PBEsol ΔSCF on r2SCAN+rVV10 geometries run on Mo(110) slab with a p(2×1) array of O adatoms in threefold-coordinated hollows (½ monolayer), surface Mo atom (bonded to O and 10 Mo; 1.2 Å below the surface's top heavy atom; one of 8 alike) finished: Mo 3d5/2 BE (vs. EF, one-point calibration to experiment) = 228.00 eV, ΔBE(Mo 3d5/2) vs. the substrate peak = 0.10 eV